δ-Sb2Te was studied in LDA, where its density of electronic states g(E) within roughly 0.4 eV on either side of the Fermi level equals 0.159 states/eV per atom.
Within PBEsol, hexagonal WC is found to have a density of electronic states g(E) within roughly 0.4 eV on either side of the Fermi level of 0.164 states/eV per atom.
Within r2SCAN, neutral iridium on the aluminum site in Mg2IrAl3 in P63/mmc (36-atom cell) is found to have a density of electronic states g(E) within roughly 0.4 eV on either side of the Fermi level of 0.378 states/eV per atom.
Within r2SCAN, Ca3Mg4Sc in P4/mmm is found to have a density of electronic states g(E) within roughly 0.4 eV on either side of the Fermi level of 0.825 states/eV per atom.
Within PBEsol, MgLu3Rh3Zn2 in Amm2 is found to have a density of electronic states g(E) within roughly 0.4 eV on either side of the Fermi level of 0.503 states/eV per atom.
A neutral antimony vacancy in CaPt7Sb2P2 in I4/mmm (24-atom cell) was studied in r2SCAN (remark: doubtful: the average over energy may be far from the value at the Fermi level itself, and can even change the other way), where its density of electronic states g(E) within roughly 0.4 eV on either side of the Fermi level equals 0.346 states/eV per atom.
An ultrathin sheet of ZrSnTe4 was studied in LDA, where its density of electronic states g(E) within roughly 0.4 eV on either side of the Fermi level equals 0.486 states/eV per atom.
Within HSE06, Gd substituting for La in La3Pd2CuAl3 in P31m (1 in 9) is found to have a density of electronic states g(E) within roughly 0.4 eV on either side of the Fermi level of 0.427 states/eV per atom, a spin polarization P close to the Fermi level of 0.43 %, a total spin moment per cell of 7.213 μB and a maximum local spin moment of 7.143 μB.
A neutral Cu-on-Al antisite in Cu4Al3 in R-3 (28-atom cell) was studied in HISS, where its density of electronic states g(E) within roughly 0.4 eV on either side of the Fermi level equals 0.141 states/eV per atom.
A neutral scandium vacancy in ScHf2Ga9 in P4/mmm (48-atom cell) was studied in HSE06, where its density of electronic states g(E) within roughly 0.4 eV on either side of the Fermi level equals 0.299 states/eV per atom.
Within HSE06, a platinum dopant on a titanium site in L12 TiPd3 (1 in 8) (remark: doubtful: the average over energy may be far from the value at the Fermi level itself, and can even change the other way) is found to have a density of electronic states g(E) within roughly 0.4 eV on either side of the Fermi level of 0.244 states/eV per atom.
V substituting for Mo (site 4 of 5) in Ta2WMo5N8 in P3m1 (20% V) was studied in PBEsol, where its density of electronic states g(E) within roughly 0.4 eV on either side of the Fermi level equals 0.339 states/eV per atom.
Within HISS, Ti4CoGe3 in I4/mcm is found to have a density of electronic states g(E) within roughly 0.4 eV on either side of the Fermi level of 0.475 states/eV per atom.
Within HSE06, MgMnSi in P4/nmm is found to have a density of electronic states g(E) within roughly 0.4 eV on either side of the Fermi level of 0.322 states/eV per atom, a spin polarization P close to the Fermi level of 10.42 % and a maximum local spin moment of 3.344 μB.
Within LAK, a neutral zirconium vacancy in ordered Hf0.5Zr0.5Zn2 in F-43m (24-atom cell) is found to have a density of electronic states g(E) within roughly 0.4 eV on either side of the Fermi level of 0.698 states/eV per atom.
Within PBEsol, a gallium dopant on a zinc site (6-fold site) in Cu2ZnO4 in R3m (1 in 4) is found to have a density of electronic states g(E) within roughly 0.4 eV on either side of the Fermi level of 0.774 states/eV per atom.
SrCeI4 in C2/c was studied in LDA, where its density of electronic states g(E) within roughly 0.4 eV on either side of the Fermi level equals 1.499 states/eV per atom, its spin polarization P close to the Fermi level equals 84.01 % and its maximum local spin moment equals 1.255 μB.
A mercury dopant on an aluminum site (next to 4 As) in Ga2Al4N3As3 in P3m1 (1 in 12) was studied in PBEsol, where its density of electronic states g(E) within roughly 0.4 eV on either side of the Fermi level equals 0.152 states/eV per atom.
Within HSE06, a neutral Zr vacancy in Zr2AuAg in P4/mmm (32-atom cell) is found to have a density of electronic states g(E) within roughly 0.4 eV on either side of the Fermi level of 0.873 states/eV per atom.
Hf2Nb2In in I4/mmm was studied in r2SCAN+SOC, where its density of electronic states g(E) within roughly 0.4 eV on either side of the Fermi level equals 0.846 states/eV per atom.
Ta5WSn2 in P-4m2 was studied in vdW-DF-cx, where its density of electronic states g(E) within roughly 0.4 eV on either side of the Fermi level equals 0.886 states/eV per atom.
A zirconium dopant on a ruthenium site in Ru2B3 in P63/mmc (1 in 16) was studied in LDA, where its density of electronic states g(E) within roughly 0.4 eV on either side of the Fermi level equals 0.245 states/eV per atom.
A neutral lithium vacancy in Li2HgHF6 in C2/m (30-atom cell) was studied in LDA, where its density of electronic states g(E) within roughly 0.4 eV on either side of the Fermi level equals 0.240 states/eV per atom.
Within PBEsol, Si substituting for Al in MnCu2Al Heusler alloy in Fm-3m (12.5% Si) is found to have a density of electronic states g(E) within roughly 0.4 eV on either side of the Fermi level of 0.372 states/eV per atom, a spin polarization P close to the Fermi level of -14.36 %, a total spin moment per cell of 27.72 μB and a maximum local spin moment of 3.373 μB.
A neutral selenium vacancy (site 2 of 10) in Ta2Nb2MoSe10 in R3m (45-atom cell) was studied in r2SCAN+D3(BJ)-ATM, where its density of electronic states g(E) within roughly 0.4 eV on either side of the Fermi level equals 0.525 states/eV per atom.
A zirconium dopant on a titanium site in TiV5 in C2/m (1 in 4) was studied in r2SCAN, where its density of electronic states g(E) within roughly 0.4 eV on either side of the Fermi level equals 1.498 states/eV per atom.
Within r2SCAN, a hafnium dopant on a niobium site (site 2 of 5) in Nb5CrCN5 in Pm (1 in 10) (remark: not the ground state) is found to have a density of electronic states g(E) within roughly 0.4 eV on either side of the Fermi level of 0.370 states/eV per atom, a spin polarization P close to the Fermi level of 4.38 % and a maximum local spin moment of 2.776 μB.
Within HSE06, a neutral lanthanum vacancy (14-fold site) in La3YGa4 in P4/mmm (32-atom cell) is found to have a density of electronic states g(E) within roughly 0.4 eV on either side of the Fermi level of 0.538 states/eV per atom.
A neutral Hf vacancy in Ca3YHf2As6 in C2/m (36-atom cell) was studied in HSE12s, where its density of electronic states g(E) within roughly 0.4 eV on either side of the Fermi level equals 0.367 states/eV per atom.
ordered Sn0.5Ge0.4Si0.1 in Cm was studied in LDA, where its density of electronic states g(E) within roughly 0.4 eV on either side of the Fermi level equals 0.083 states/eV per atom.
Within r2SCAN+D3(BJ), Pb substituting for Ta in 1T-TaS2 in P-3m1 (1 in 18) (remark: doubtful: the cells may differ in a second way, such as a distortion that only some of them made, so their differences needn't come from the stated change) is found to have a density of electronic states g(E) within roughly 0.4 eV on either side of the Fermi level of 0.408 states/eV per atom.
Within r2SCAN, a neutral tin vacancy (next to 2 Mg and 10 Sn) in MgSn5 in P-62m (36-atom cell) (remark: doubtful) is found to have a density of electronic states g(E) within roughly 0.4 eV on either side of the Fermi level of 0.478 states/eV per atom.